Calculated properties

Crystal	Space group	Case	Functional	Result
Ba<sub>2</sub>Na<sub>3</sub>PaTe<sub>6</sub>	#12	-	r2SCAN+rVV10	volume 35.8 Å³/atom
CLa	#12	-	r2SCAN+rVV10	La 5d PDOS at E<sub>F</sub> (states/eV/La atom) 0.55; La 4f PDOS at E<sub>F</sub> (states/eV/La atom) 0.076; C 2p PDOS at E<sub>F</sub> (states/eV/C atom) 0.22
O<sub>7</sub>SbSc<sub>3</sub>	#63	Sb-121 Moessbauer spectrometry	r²SCAN	isomer shift (IS) at the Sb site relative to InSb 8.46 mm/s; Mössbauer quadrupole coupling of antimony -5.81 mm/s; Sb-site V<sub>zz</sub> 13.3 ×10²¹ V/m²; EFG asymmetry parameter η at the Sb site 0.30
C<sub>20</sub>H<sub>10</sub>F<sub>8</sub>N<sub>2</sub>	#4	-	r2SCAN+rVV10	mean atoms-in-molecules (AIM) charge on C 0.29 e; mean atoms-in-molecules (AIM) charge on H 0.20 e; mean atoms-in-molecules (AIM) charge on N -1.21 e; mean atoms-in-molecules (AIM) charge on F -0.67 e
MnNbRuSn	#216	-	r²SCAN	400–700 nm absorption cross section per volume of a sphere in water in the small-particle limit 9.2 μm²/μm³; 700–1350 nm absorption cross section per volume of a sphere in water in the small-particle limit 4.8 μm²/μm³
Br<sub>2</sub>HLa	#194	-	r2SCAN+rVV10 shifted to the HSE06 gap	ordinary-ray index of refraction at a wavelength of 589 nm 2.12; index of refraction for c-polarized light (589 nm) 2.03
Cu<sub>3</sub>Mn	#139	-	r²SCAN	bulk modulus 135 GPa
Mg5ZnGa6	Immm	-	r²SCAN	Zn 3d PDOS at E<sub>F</sub> (states/eV/Zn atom) 0.011; Ga 4s PDOS at E<sub>F</sub> (states/eV/Ga atom) 0.092; Ga 4p PDOS at E<sub>F</sub> (states/eV/Ga atom) 0.41